Calculations on Fe replacing Ga in beta-gallium oxide (on the 4i site with 6 O neighbours at a mean 2.00 Å) with DFT-HSE06 yield a d<sub>min</sub>(Fe–O), q = +2 of 1.81 Å, an off-center displacement of Fe (charge state +2) of 0.02 Å, a d<sub>min</sub>(Fe–O), q = +1 of 1.84 Å, an off-center displacement of Fe (charge state +1) of 0.05 Å, a d<sub>min</sub>(Fe–O), q = 0 of 1.95 Å and an off-center displacement of Fe (charge state 0) of 0.04 Å.
Calculations on Fe replacing Hf in tetragonal hafnium oxide with DFT-r2SCAN (remark: this charge state isn't settled) yield a d<sub>min</sub>(Fe–O), q = +2 of 1.68 Å, an off-center displacement of Fe (charge state +2) of 0.02 Å, a d<sub>min</sub>(Fe–O), q = -3 of 2.19 Å, an off-center displacement of Fe (charge state -3) of 0.22 Å, a d<sub>min</sub>(Fe–O), q = -4 of 1.91 Å and an off-center displacement of Fe (charge state -4) of 1.36 Å.
Calculations on Fe replacing Si in sinoite (disilicon dinitride oxide) with DD-RSH-CAM yield a d<sub>min</sub>(Fe–O), q = +2 of 1.73 Å, an off-center displacement of Fe (charge state +2) of 0.17 Å, a d<sub>min</sub>(Fe–O), q = +1 of 1.76 Å, an off-center displacement of Fe (charge state +1) of 0.18 Å, a d<sub>min</sub>(Fe–O), q = 0 of 1.79 Å and an off-center displacement of Fe (charge state 0) of 0.12 Å.
With DFT-HSE06, we obtain for Fe replacing Ti in anatase titanium dioxide a d<sub>min</sub>(Fe–O), q = -1 of 1.98 Å, an off-center displacement of Fe (charge state -1) of 0.01 Å, a d<sub>min</sub>(Fe–O), q = -2 of 2.04 Å and an off-center displacement of Fe (charge state -2) of 0.01 Å.
With DFT-r2SCAN, we obtain for Fe on Ba's site in tetragonal BaTiO3 in P4mm (remark: the perfect host is probably unstable at 0 K) a d<sub>min</sub>(Fe–O), q = +2 of 1.82 Å, an off-center displacement of Fe (charge state +2) of 1.34 Å, a d<sub>min</sub>(Fe–O), q = +1 of 1.85 Å, an off-center displacement of Fe (charge state +1) of 1.44 Å, a d<sub>min</sub>(Fe–O), q = 0 of 2.02 Å and an off-center displacement of Fe (charge state 0) of 1.16 Å.